First-principles data

Sn3Se2Te [P-3m1, No. 164], P3m1 before relaxation
functional: rev-vdW-DF2
heat of formation: -0.41 eV per atom

ordered NaBr0.5I0.5 [R-3m, No. 166]
functional: SevenNet-l3i5 (machine-learned potential)
heat of formation: -1.50 eV per atom

Pb2BiNbO6 [C2/m]
functional: r2SCAN
heat of formation: -1.86 eV per atom

K2Pd [P6/mmm, No. 191]
functional: WC
heat of formation: 0.29 eV per atom